Simulation summary

Q: What does PBEsol give for InAlAsSb [P-4m2]?
A: The V/N is 28.5 Å³ per atom.